Simulation summary

Q: What does GW (G0W0 from PBE) give for VCoSi in F-43m?
A: The theoretical band gap is 0.88 eV.

Measurements on Ga2O3 (C2/m) find an electron affinity of 4 eV (approximate).
Task: estimate the PBEsol result for monoclinic Ga2O3 (0 0 1) (film 16.9 angstroms in thickness).
Answer: electron affinity 5.72 eV

Q: What does PBE give for the Cr_Fe defect (site 1 of 2) in NiFe in #65 (1 in every 18 substituted) (remark: doubtful)?
A: The density of states within about 0.4 eV of the Fermi level is 0.928 states/eV per atom, the spin polarisation near the Fermi level is -46.36 %, the net spin moment of the cell is 52.97 μB and the largest spin moment on one atom is 2.687 μB.

Task: estimate the HSE06@PBE result for P substituting for O (3-fold site) in Mg2C2O3Se3 in C2 (1 in 9).
Answer: theoretical widest gap near the Fermi level 1.553 eV, theoretical gap between filled and empty levels 1.100 eV, net spin moment of the cell 1 μB and largest spin moment on one atom 0.221 μB

Task: estimate the PBE+D3(BJ) result for a freestanding sheet of ordered InSe0.5S0.5 in #8 (layer number N = 1).
Answer: energy of formation -0.48 eV per atom

Task: estimate the PBE+D3(BJ) result for a freestanding sheet of VNbSe4 in #10 (layer number N = 1) (remark: doubtful: the k-mesh, or the interpolation on it, may be too coarse).
Answer: density of states within about 0.2 eV of the Fermi level 0.484 states/eV per atom and spin polarisation near the Fermi level -0.40 %

Task: estimate the revPBE+D3(BJ) result for a freestanding sheet of Ge4H (Cl-terminated in place of the outermost H).
Answer: ionization potential 5.82 eV

Task: estimate the PBE+D3(BJ) result for As substituting for Se in skippenite (Bi2Se2Te) in R-3m (7.14% As) (remark: doubtful: the moment doesn't fit the electron count, so bands are partly filled on this k-mesh).
Answer: net spin moment of the cell 0.514 μB and largest spin moment on one atom 0.072 μB

Task: estimate the PET-MAD-S 1.6 (machine-learned potential) result for orthorhombic SnF2 (0 0 1) (film 16.3 angstroms in thickness).
Answer: surface energy 0.15 J/m²

Q: What does PBEsol give for the V_Ga^{0} defect (site 1 of 8) in a sheet of ordered GaSe0.625S0.375 (32-site supercell)?
A: The height between the outermost atoms is 5.085 Å, the mean outward shift of the defect site's first shell of neighbours is -0.313 Å and the largest shift of a host atom is 1.360 Å.

Task: estimate the PBE result for Ga2Al2PN3 in #42.
Answer: density 4.185 g/cm³, mean distance to the nearest neighbour 1.991 Å, lattice constant a 6.704 Å, lattice constant b 6.796 Å, lattice constant c 9.280 Å and mean distance from P to its 4 nearest neighbours 2.268 Å

Task: estimate the PBE result for hcp Ni (11-20) (film 5.0 angstroms in thickness).
Answer: spin polarisation near the Fermi level -78.74 % and largest spin moment on one atom 0.756 μB

Q: What does revPBE give for bcc Nb (1 1 0) (film 9.4 angstroms in thickness)?
A: The density of states within about 0.2 eV of the Fermi level is 1.356 states/eV per atom.

Q: What does r2SCAN give for a neutral Mo-on-Hf antisite (6-fold site) in HfMoN2 in P3 (36-atom cell)?
A: The density of states within about 0.4 eV of the Fermi level is 0.289 states/eV per atom.

Task: estimate the LDA result for ζ′-Ag2Ga.
Answer: density of states within about 0.4 eV of the Fermi level 0.285 states/eV per atom

Task: estimate the PBEsol result for the V_Ti^{0} defect (site 4 of 4) in ordered TiSi0.5Ge0.5 in #11 (32-site supercell, all Δμ = 0 relative to the elemental phases).
Answer: defect formation energy 2.62 eV